β-Si$_{3}$N$_{4}$(0001) with 6.0 NH$_{2}$/nm² and 6.0 NH/nm², band of the symmetric N-H stretch of NH2 bonded to Hf (the lower in wavenumber of 2 such; one mode per cell) at the reacting site after the step N-HfCl2(NH2)* + NH3 → N-HfCl(NH2)2* + HCl (earlier: HfCl4 binds at N-H and loses Cl as HCl, then NH3 replaces the grafted group's Cl with NH2, releasing HCl), 1.5 nm² cell by PBEsol (remark: not checked against measurements; the product may have lower forms; rough, from few k-points) -> per-cell infrared absorption intensity summed over x and y in the surface plane 0.9 km/mol
Mo$_{3}$Al in Pm-3n, #223, P bound to the Al vacancy, P next to 12 Mo, including the vacancy's formation, P taken from P2 gas, removed Al referred to the pure element by RPBE on rescaled r²SCAN geometries (remark: not checked against measurements) -> dissolution energy neglecting zero-point vibrations -0.45 eV, solution energy including r2SCAN zero-point energy -0.43 eV